First-principles data

Q: What does r²SCAN give for monoclinic N4 Na2 Pu1 U1 (P2/m)?
A: The magnetic moment at the U site is 0.13 μB and the magnetic moment at the Pu site is 3.61 μB.

Task: estimate the r²SCAN+rVV10 result for monoclinic Cl8 Ga2 Na1 Pa1 (P2/m).
Answer: N_V (300 K) 1.6e+20 cm^-3 and energy offset between the first and second valence bands 0.33 eV

Task: estimate the r²SCAN+rVV10 result for Na3I2Br (Immm).
Answer: energy offset between the first and second valence bands 0.14 eV

Q: What does r²SCAN give for cubic Ca12 Pt1 Zn6 (Im-3)?
A: The bare plasma frequency ω_pl is 2.36 eV, the root mean square (RMS) electron velocity on the Fermi surface is 2.69 ×10⁵ m/s and the product of resistivity and mean free path is 26.3 ×10⁻¹⁶ Ω m².

Task: estimate the r²SCAN result for orthorhombic Cu1 La4 O10 Pt1 Ra2 (Cmmm).
Answer: nearest-neighbour Cu–O distance 1.96 Å, nearest-neighbour Pt–O distance 2.01 Å, nearest-neighbour La–O distance 2.35 Å and nearest-neighbour Ra–O distance 2.97 Å

Q: What does r²SCAN shifted to the HSE06 gap + SOC give for monoclinic Pb2 Se3 Tl2 (C2/m)?
A: The zero-frequency electronic refractive index is 3.97, the high-frequency dielectric constant ε_∞ is 15.8, the index of refraction n for 589 nm light is 4.72, the Δn(λ → ∞) is 0.381, the Δn(589 nm) is 0.286 and the threshold energy for direct absorption of 1 per micrometer is 1.05 eV.

Task: estimate the r²SCAN result for rhombohedral P1 S1 Zr2 (R3m).
Answer: principal component of the electric field gradient at the phosphorus site 0.23 ×10²¹ V/m², quadrupole asymmetry parameter for phosphorus 0.00, principal component of the electric field gradient at the sulfur site 0.76 ×10²¹ V/m², quadrupole asymmetry parameter for sulfur 0.00, S quadrupolar coupling constant C_Q (absolute value) 1.28 MHz and highest-frequency S NQR line 0.641 MHz

Task: estimate the r²SCAN+U result for Na2ScCrF8 (Cmmm).
Answer: electron effective mass m* 29.00 m_0

Task: estimate the r²SCAN result for tetragonal Hf4 Ru5 Ta1 (P4/mmm).
Answer: calculated E_g (with SOC) 0.00 eV

Task: estimate the r²SCAN+rVV10 result for monoclinic Cs1 Eu1 S4 Ta1 (P2_1/m).
Answer: electron effective mass along the b axis 0.77 m_0, effective mass m_n* for electrons 4° away from the c axis 3.5 m_0 and electron effective mass at 4° from the normal to the bc plane 5.8 m_0

Task: estimate the r²SCAN result for Cs3KCa2F9 (P-3m1).
Answer: average Bader charge of Cs 0.92 e, average Bader charge of K 0.88 e, average Bader charge of Ca 1.66 e and average Bader charge of F -0.77 e

Task: estimate the r²SCAN result for orthorhombic Hf5 In4 Rh2 (Pbam).
Answer: principal component of the electric field gradient at the rhodium site 9.06 ×10²¹ V/m² and quadrupole asymmetry parameter for rhodium 0.40

Task: estimate the r²SCAN result for monoclinic Ni1 Si3 Ti3 (C2/m).
Answer: (ρλ)_max (worst transport axis) 24.9 ×10⁻¹⁶ Ω m²

Task: estimate the r²SCAN+rVV10 result for monoclinic Sb3 Se2 Te1 Y6 (C2/m).
Answer: unscreened free-carrier plasma energy ħω_p 3.91 eV, smallest principal Drude plasma energy ħω_p 3.63 eV, lowest bulk plasmon energy 1.40 eV, width Δ(ħω) of the transparency band above the plasmon 0.00 eV, solar absorptivity of the opaque material 58 % and visible light transmission (VLT) through a 10 nm film 53 %

Task: estimate the r²SCAN result for tetragonal Nb1 Si2 Ti2 (P4/mbm).
Answer: interband contribution to ε_2 at 3 eV 17 and interband contribution to ε_2 at 5 eV 8.9

Task: estimate the r²SCAN result for hexagonal As1 Nb3 Te3 (P6_3/m).
Answer: Te 5s electron count per atom (filled states) 1.7, occupied Te 5s band center relative to the Fermi level -11.85 eV, Te 5p electron count per atom (filled states) 4.1 and occupied Te 5p band center relative to the Fermi level -3.56 eV